DFT results

crystal & case & functional & remark & d$_{TS}$(Si-Cl), breaking bond [angstrom] & abs(ν$_{imag}$) at the TS, rigid slab [1/cm] & q$_{ads}$(TS), net Bader charge [e] & change in forward activation energy on including zero-point energy [eV] \\
\hline
the reaction SiH3Cl* → SiH3* + Cl* on Si-terminated TaSi2(10-12) precovered with 7.9 Br per nm² & 1.53 nm² cell & rev-vdW-DF2 & the layer has a lower arrangement that the search missed; the surface itself rearranges; the layer rearranges into a higher form than its reference, and a lower one may exist; may include a further rebuilding of the surface & 2.65 & 74 & -0.89 & -0.04 \\